Computed values

| compound | symmetry | case | method | remark | result | experiment |
|---|---|---|---|---|---|---|
| MnFePtNi | Pmmm, #47 | - | revPBE | not the ground state; doubtful: it includes the strain energy of another functional's geometry | energy of formation -0.11 eV per atom | - |
| NaAsSeTe | P3m1 | - | PBEsol | - | energy of formation -0.19 eV per atom | - |
| CrFeNi₂P₂ | P6̄2m, #189 | -3% equibiaxial strain in (0001) | PBE | - | lattice constant a 5.642 Å; lattice constant c 7.127 Å; density 7.280 g/cm³; mean distance to the nearest neighbour 2.215 Å; shortest distance from Cr to its first shell of neighbours 2.337 Å; longest distance from Cr to its first shell of neighbours 2.726 Å | - |
| ordered Ta₀.₅Nb₀.₅C | P6̄m2, #187 | -1.6% equibiaxial strain in (0001) | PBE | - | volume 11.3 Å³ per atom | - |
| Ni3Cd3Se4 | Pm | - | PET-OMat-S (machine-learned potential) | - | lowest optical phonon at the zone centre (negative if imaginary) 20.81 cm⁻¹ | - |
| GaAlO₃ | R3̄, #148 | - | PBE | - | volume 9.4 Å³ per atom | - |
| WMo | Cmmm | -1% biaxial strain in the (100) plane | PBE | - | theoretical band gap 0.00 eV | - |
| orthorhombic perovskite barium titanium oxide | - | -1.2% equibiaxial strain in (001) | PBEsol | - | mean electron mass 0.66 electron masses | unstrained BaTiO3 (P4mm): electron mass 6.5 m_e |